Simulation summary

| Compound | Space group | Theory | DOS at the Fermi level [per eV per atom] |
|---|---|---|---|
| tetragonal ScHf2InC | P4/mmm, #123 | r2SCAN | 0.43 |
| V4FeNi5 | P4/mmm | r2SCAN | 0.74 |
| orthorhombic EuPtIn | Pnma, #62 | r2SCAN | 0.86 |
| cubic NaYPd6O8 | Pm-3, #200 | r2SCAN | 0.14 |